{"formula": "I adsorbed on clean Rh(111), coverage 12.1 nm⁻²", "case": "reaction I(g) → I(surface), 0.75 nm^2 surface supercell", "xc": "r²SCAN+rVV10", "remark": "this method missed its lab check; a rebuilt layer, which a real surface needn't reach; r2SCAN+rVV10's magnetism here may be an artefact", "mean reaction energy (from zero up to this coverage) [eV]": -2.29}
{"formula": "initially bare monoclinic WO3(001), after adsorbing 2.8 HF per nm²", "case": "reaction HF(g) → HF(surface, split or whole), 1.08 nm² cell", "xc": "HSE06//r²SCAN+rVV10", "remark": "not checked against measurements", "mean reaction energy (from zero up to this coverage) [eV]": -0.59, "mean reaction energy (from 1.8 per nm² up to this coverage) [eV]": -0.54}
{"formula": "initially bare Ge(100), with buckled dimers (p(2×2)), after adsorbing 9.4 Cl per nm²", "case": "reaction 1/2 Cl2(g) → Cl(surface), 1.28 nm² cell", "xc": "rev-vdW-DF2//r²SCAN+rVV10", "remark": "r2SCAN+rVV10 missed its lab check on metals; a rebuilt layer, which a real surface needn't reach", "mean reaction energy (from zero up to this coverage) [eV]": -1.69, "mean reaction energy (from 7.8 per nm² up to this coverage) [eV]": -1.34}
{"formula": "Si(111), with one F on each top Si atom, after adsorbing 1.7 F per nm²", "case": "reaction F(g) → F(surface), 1.15 nm² cell", "xc": "RPBE//r²SCAN+rVV10", "remark": "r2SCAN+rVV10 missed its lab check on metals; a rebuilt layer, which a real surface needn't reach", "mean reaction energy (from zero up to this coverage) [eV]": -3.82}
{"formula": "initially bare rutile GeO2(110), after adsorbing 2.8 HBr per nm²", "case": "reaction HBr(g) → HBr(surface, split or whole), 1.07 nm² cell", "xc": "rev-vdW-DF2//r²SCAN+rVV10", "remark": "not checked against measurements; sensitive to the slab's thickness", "mean reaction energy (from zero up to this coverage) [eV]": -1.62, "mean reaction energy (from 1.9 per nm² up to this coverage) [eV]": -1.56}
{"formula": "initially bare Ru(10-10), after adsorbing 13.1 Br per nm²", "case": "reaction 1/2 Br2(g) → Br(surface), 0.92 nm² cell", "xc": "RPBE//r²SCAN+rVV10", "remark": "r2SCAN+rVV10 missed its lab check; a rebuilt layer, which a real surface needn't reach; its electronic state is in doubt; r2SCAN+rVV10's magnetism here may be an artefact", "mean reaction energy (from zero up to this coverage) [eV]": -0.97, "mean reaction energy (from 8.7 per nm² up to this coverage) [eV]": 0.13}
{"formula": "initially clean, unterminated 4H-SiC(11-20) after adsorbing 3.7 nm⁻² of Cl", "case": "reaction Cl(g) → Cl(surface), 1.07 nm^2 surface supercell", "xc": "r²SCAN+rVV10", "remark": "this method missed its lab check on metals", "mean reaction energy (from zero up to this coverage) [eV]": -3.76}
{"formula": "GaN(10-10), with one OH on each top Ga and one H on each top N, after replacing 4.1 OH per nm² by F", "case": "reaction OH(surface) + 1/2 F2(g) → F(surface) + 1/2 O2(g) + 1/2 H2(g), 0.99 nm² cell", "xc": "rev-vdW-DF2//r²SCAN+rVV10", "remark": "not checked against measurements", "mean reaction energy (from zero up to this coverage) [eV]": -0.52}
{"formula": "Br adsorbed on clean Ir(100), coverage 0.9 nm⁻²", "case": "reaction Br(g) → Br(surface), 1.18 nm^2 surface supercell", "xc": "r²SCAN+rVV10", "remark": "this method missed its lab check", "mean reaction energy (from zero up to this coverage) [eV]": -3.52}
{"formula": "β-Si3N4(10-10) (4.5 NH2/nm², 4.5 NH/nm²) after F substitution of 0.8 NH2/nm²", "case": "reaction NH2(surface) + HF(g) → F(surface) + NH3(g), 1.32 nm^2 surface supercell", "xc": "r²SCAN+rVV10", "remark": "not checked against measurements", "mean reaction energy (from zero up to this coverage) [eV]": -1.16}
{"formula": "initially bare tetragonal SrTiO3(001), TiO2-ended, after replacing 9.9 O per nm² by S", "case": "reaction O(surface) + H2S(g) → S(surface) + H2O(g), 1.21 nm^2 surface supercell", "xc": "RPBE//r²SCAN+rVV10", "remark": "not checked against measurements; a rebuilt layer, which a real surface needn't reach", "mean reaction energy (from zero up to this coverage) [eV]": 0.03, "mean reaction energy (from 7.4 per nm² up to this coverage) [eV]": -0.08}
{"formula": "initially clean rutile SnO2(110) with 1.6 O atoms per nm² each replaced by 2 F atoms", "case": "reaction O(surface) + 2 HF(g) → 2 F(surface) + H2O(g), 1.29 nm^2 surface supercell", "xc": "RPBE//r²SCAN+rVV10", "remark": "not checked against measurements; sensitive to the slab's thickness", "mean reaction energy (from zero up to this coverage) [eV]": -1.55, "mean reaction energy (from 0.8 per nm² up to this coverage) [eV]": -1.58}